Simulation summary

Task: estimate the HSE06 hybrid DFT result for C_O near the a-SiO2/a-InGaZnO4 interface (2.5 Å into the a-InGaZnO4 from interface 2) (remark: one site in one model; the glass itself may hold the carrier; includes a wider rearrangement of the stack; an unsure charge correction; this method missed its lab check).
Answer: +6/+4 trap level above the valence band edge of amorphous InGaZnO4 2.15 eV